Computed values

With HSE, we obtain for monoclinic (P21/c) ZrO2 with Si on 12.5% of the cation sites, with the dopants filling adjacent cation planes in turn, normal to the polar phase's a axis (stress-free, Zr28Si4O64 cell) (remark: not checked against measurements) a theoretical band gap (counting any defect levels) of 5.04 eV.

With r2SCAN+rVV10, we obtain for lanthanum-doped HfO2, monoclinic P21/c polymorph, 6.25% cation-site substitution, 1.56% of O sites vacant as compensation (coherent with the (001) plane of the polar phase at -3% biaxial strain, in its own most stable orientation, one SQS supercell (Hf30La2O63)) (remark: not checked against measurements) a theoretical band gap (counting any defect levels) of 4.16 eV.

Calculations on Be/Si co-doped rocksalt AlN with 12.5% Be and 12.5% Si on the cation sites (zero external stress, random alloy modelled by one Al36Be6Si6N48 SQS) with GGA-PBEsol (remark: the same calculation in HSE06 missed its lab check) yield a theoretical band gap (counting any defect levels) of 3.68 eV.

With r²SCAN, we obtain for Hf0.5Zr0.5O2 with the monoclinic P21/c structure and dual cation substitution by Ca (6.25%) and Nb (12.5%) (zero external stress, random alloy modelled by one Hf13Zr13Nb4Ca2O64 SQS) (remark: not checked against measurements) a theoretical band gap (counting any defect levels) of 3.47 eV.

Calculations on polar orthorhombic (Pca21) Hf0.5Zr0.5O2 with N on 1.56% of the anion sites and F on 1.56% of the anion sites (zero external stress, random alloy modelled by one Hf16Zr16O62NF SQS) with HSE (remark: not checked against measurements) yield a theoretical band gap (counting any defect levels) of 5.39 eV.

Calculations on silicon-doped tetragonal-phase HfO2 (P42/nmc), doping level 6.25% of cation sites (coherent with the (001) plane of the polar phase at -3% biaxial strain, in its own most stable orientation, one SQS supercell (Hf30Si2O64)) with HSE06 on r2SCAN+rVV10 geometries (remark: not checked against measurements; the tetragonal cell is distorted, and is tetragonal only on average) yield a theoretical band gap (counting any defect levels) of 6.12 eV.

Calculations on Mg/Nb co-substituted GaN in the layered hexagonal phase, kept flat, with cation-site fractions of 8.33% and 4.17%, respectively (zero external stress, random alloy modelled by one Ga42Mg4Nb2N48 SQS) with HSE06 on r2SCAN+rVV10 geometries (remark: this method missed its lab check) yield a theoretical band gap (counting any defect levels) of 2.65 eV.

With DFT-LDA, we obtain for a perovskite SrTiO3/BaZrO3 (001) superlattice (cation planes per layer: 1/1, stress: zero, SG Pc) (remark: not checked against measurements) a theoretical band gap of 2.58 eV.

Calculations on Ca-doped wurtzite ZnO with Ca on 8.33% of cation sites ((0001) film, ε_xx = ε_yy = -2%, single SQS cell (Zn44Ca4O48)) with r²SCAN (remark: the same calculation in HSE06 missed its lab check) yield a theoretical band gap (counting any defect levels) of 1.47 eV.

Calculations on monoclinic P21/c HfO2 (ε_xx = ε_yy = 0% referred to the polar phase's (011) plane, this phase's own lowest-energy orientation) with HSE06 on r2SCAN+rVV10 geometries (remark: not checked against measurements) yield a theoretical band gap of 6.00 eV.

With HSE06 on r2SCAN+rVV10 geometries, we obtain for O-doped zinc-blende GaN with 12.5% anion substitution and compensating cation vacancies on 4.17% of cation sites (unstrained Ga46N42O6 supercell) (remark: this method missed its lab check) a theoretical band gap (counting any defect levels) of 2.46 eV.

With r²SCAN, we obtain for scandium-doped Hf0.5Zr0.5O2, monoclinic P21/c polymorph, 6.25% cation-site substitution, 1.56% of O sites vacant as compensation (coherent with the (111) plane of the polar phase at +1% biaxial strain, in its own most stable orientation, one SQS supercell (Hf15Zr15Sc2O63)) (remark: not checked against measurements) a theoretical band gap (counting any defect levels) of 4.04 eV.

With HSE06 on r2SCAN+rVV10 geometries, we obtain for wurtzite Al0.67Sc0.33N with Ca on 12.5% of the cation sites and compensating vacancies on 4.17% of the N sites (stress-free, one quasi-random Al26Sc16Ca6N46 cell, lowest unconstrained path found for polarization reversal in 48 formula units) a theoretical band gap (at the transition state) of 2.29 eV.

Calculations on wurtzite Al0.67Sc0.33N with Y on 4.17% of the cation sites (stress-free, one quasi-random Al30Sc16Y2N48 cell) with HSE06 on r2SCAN+rVV10 geometries (remark: this method missed its lab check) yield a theoretical band gap (counting any defect levels) of 4.49 eV.

Calculations on Ca and Ta co-doped wurtzite AlN (25% and 12.5% of cation sites, respectively) (zero external stress, random alloy modelled by one Al30Ca12Ta6N48 SQS) with r²SCAN (remark: the same calculation in HSE06 missed its lab check) yield a theoretical band gap (counting any defect levels) of 2.06 eV.

With HSE06 on r2SCAN+rVV10 geometries, we obtain for monoclinic (P21/c) Hf0.75Zr0.25O2 (stress-free, one quasi-random Hf24Zr8O64 cell) a theoretical band gap of 5.51 eV.